Simulation summary

DFT (PBEsol) predicts that PtCoNi2Si4 in Pm has a density of states within about 0.2 eV of the Fermi energy of 0.276 states/eV per atom.
MACE-MPA-0 (machine-learned potential) predicts that YLuTa2O8 in C2 (+3% strain along the [010] axis, no transverse cell relaxation) has a strain-induced change in total energy of 7.407 meV atom⁻¹ and a uniaxial stress σ (positive in tension) of 6.008 GPa.
DFT-LDA gives TiV3O8 in P2/m (pressure: 15 GPa) a calculated band gap Eg of 0.00 eV.
DFT (PBE) predicts that ordered Sn0.2Si0.3Ge0.5 in R3m (under uniaxial strain of -4.5% in the [1-100] direction) has a density of states within about 0.2 eV of the Fermi energy of 0.091 states/eV per atom, a strain-induced change in total energy of 14.46 meV atom⁻¹ and a uniaxial stress σ (positive in tension) of -3.949 GPa.
PET-OMAD-S (machine-learned potential) gives In2AlP3 in P-3m1 (P3m1 order with 17% unlike pairs) a volume of 18.8 Å³/atom.
DFT (PBEsol) gives Li4AgF5 in C2/m a lowest optical phonon frequency at Γ (imaginary shown as negative) of 61.46 cm-1.
DFT (PBE) predicts that a freestanding sheet of TaInPBr has a mean NN distance of 2.574 Å, a thickness t measured between outermost atomic centres of 6.037 Å, a unit-cell edge length a of 3.376 Å and an average distance from the Br site to its 3 nearest neighbors of 2.699 Å.
DFT (PBE) predicts that InGaNAs in P3m1 has a density of states within about 0.2 eV of the Fermi energy of 0.306 states/eV per atom.
CHGNet 0.3.0 (machine-learned potential) predicts that CuPdNiGa in F-43m has a volume of 13.0 Å³/atom.
DFT (PBEsol) gives BaSrHfPbO6 in Pmm2 (remark: doubtful: it includes the strain energy of another functional's geometry) a formation energy per atom of -2.62 eV atom⁻¹.
r2SCAN meta-GGA predicts that MnFePt in P3m1 (remark: not the ground state) has a calculated band gap Eg of 0.00 eV.
PBE+D3(BJ) gives SrHgPBr in Pmm2 (under uniaxial strain of -2% in the [010] direction) a volume of 28.6 Å³/atom.